Computed values

| crystal | symmetry | case | experimental value | functional | B0 [GPa] |
|---|---|---|---|---|---|
| Ti3Mo3SiGe2 | P-62m | - | - | PET-OMat-S (machine-learned potential) | 173 |
| Cd2Zn2S3Se | #8 | - | - | Stillinger-Weber (force field) | 69 |
| α-HGaO2 | #62 | - | - | DFT (PBE) | 123 |
| Hf3Al5 | Pmmm | - | - | MACE-MPA-0 (machine-learned potential) | 119 |
| Ti3TaSi2Ge2 | #47 | - | - | PET-OMAD-S (machine-learned potential) | 139 |
| Sb (antimony) | #166 | P21/m symmetry prior to optimization | Sb (rhombohedral, R-3m): bulk modulus 38.2 GPa | PBE+D3(BJ) | 63 |
| Au (gold) | #225 | - | bulk modulus 171 GPa (isothermal) | r2SCAN meta-GGA | 155 |
| ZrIr4Al | F-43m | - | - | SevenNet-l3i5 (machine-learned potential) | 268 |
| BaCaAg2Si2 (barium calcium silver silicide) | #25 | - | - | PET-MAD-S 1.6 (machine-learned potential) | 51 |
| HgCd3S2Te2 | P3m1 | - | - | Stillinger-Weber (force field) | 48 |
| BaMg2P2 (barium magnesium phosphide) | #164 | - | - | DFT (PBE) | 51 |
| YScInN3 | I4mm | - | - | DFT (PBE) | 162 |
| CuS (cupric sulfide) | #186 | - | - | PET-OMAD-S (machine-learned potential) | 91 |
| K-Sn compound KSn2 | #227 | - | - | DFT (PBEsol) | 29 |
| ordered Ge0.5Si2.5N4 | #166 | - | - | GFN1-xTB (tight binding) | 232 |
| bcc tantalum metal | - | - | bulk modulus 200 GPa (bcc) | optB88-vdW | 201 |